Calculated properties

SnO2 (Fddd); DFT-PBEsol; calculated density 3.671 g/cm3; nearest-neighbor distance averaged over all atoms 1.923 Å; a-axis length 5.644 Å; length of lattice vector b 11.30 Å; unit-cell parameter c 17.11 Å; average of the 4 shortest interatomic distances from the Sn site 1.928 Å; vs experimental value: SnO2 (cassiterite, P42/mnm): density = 6.993 g/cm³
AlB3N2P2 (R3m); DFT-PBEsol; calculated density 3.119 g/cm3; nearest-neighbor distance averaged over all atoms 1.794 Å; a-axis length 3.044 Å; unit-cell parameter c 29.73 Å; average of the 4 shortest interatomic distances from the P site 1.910 Å
Ga4Al4Sb3As5 (Pm); DFT-PBEsol; calculated density 4.694 g/cm3; nearest-neighbor distance averaged over all atoms 2.489 Å; a-axis length 7.133 Å; length of lattice vector b 4.124 Å; unit-cell parameter c 13.55 Å; conventional unit cell angle β 90.02 °
Ta2WNbSe8 (P3m1); PBE+D3(BJ); calculated density 8.388 g/cm3; nearest-neighbor distance averaged over all atoms 2.579 Å; a-axis length 3.382 Å; unit-cell parameter c 25.38 Å; average of the 6 shortest interatomic distances from the Nb site 2.586 Å
MgCd2Se3 (P3m1), P3m1 order with 17% unlike pairs; DFT-PBE; calculated density 4.662 g/cm3; nearest-neighbor distance averaged over all atoms 2.644 Å; a-axis length 4.345 Å; unit-cell parameter c 21.18 Å
CaI2 (P6_3mc); PBE+D3(BJ); calculated density 4.119 g/cm3; nearest-neighbor distance averaged over all atoms 3.122 Å; a-axis length 4.439 Å; unit-cell parameter c 13.88 Å; average of the 6 shortest interatomic distances from the Ca site 3.122 Å; vs experimental value: CaI2 (hexagonal, P-3m1): density = 3.96 g/cm³
MoPdGe (P4/nmm); DFT-r2SCAN; calculated density 9.583 g/cm3; nearest-neighbor distance averaged over all atoms 2.587 Å; a-axis length 3.777 Å; unit-cell parameter c 6.681 Å; average of the 12 shortest interatomic distances from the Mo site 2.757 Å
TiReSe4 (P-6m2); PBE+D3(BJ); calculated density 7.521 g/cm3; nearest-neighbor distance averaged over all atoms 2.534 Å; a-axis length 3.395 Å; unit-cell parameter c 12.17 Å; average of the 6 shortest interatomic distances from the Ti site 2.545 Å
SnHg3Se2Te2 (C2/m); DFT-PBEsol; calculated density 9.130 g/cm3; nearest-neighbor distance averaged over all atoms 2.834 Å; a-axis length 13.87 Å; length of lattice vector b 4.202 Å; unit-cell parameter c 7.197 Å; conventional unit cell angle β 100.6 °
HfMoSi (Ima2); DFT-PBEsol; calculated density 10.45 g/cm3; nearest-neighbor distance averaged over all atoms 2.595 Å; a-axis length 5.063 Å; length of lattice vector b 6.226 Å; unit-cell parameter c 6.098 Å; average of the 4 shortest interatomic distances from the Mo site 2.597 Å
ordered Sc0.5Al0.5N (P-3m1); DFT-PBEsol; calculated density 4.253 g/cm3; nearest-neighbor distance averaged over all atoms 2.126 Å; a-axis length 3.021 Å; unit-cell parameter c 14.81 Å; average of the 6 shortest interatomic distances from the Al site 2.088 Å
KLaHf2O6 (P4/mmm); DFT-PBEsol; calculated density 7.717 g/cm3; nearest-neighbor distance averaged over all atoms 2.197 Å; a-axis length 4.064 Å; unit-cell parameter c 8.221 Å; average of the 6 shortest interatomic distances from the Hf site 2.053 Å